Crystal & Symmetry & Theory & Mixing energy relative to Na$_{4}$Ag$_{2}$SbBi and K$_{4}$Ag$_{2}$SbBi in the Amm2 structure [meV per atom] \\
\hline
K2Na2Ag2SbBi & Pm & HSE06 hybrid DFT & 28.48 \\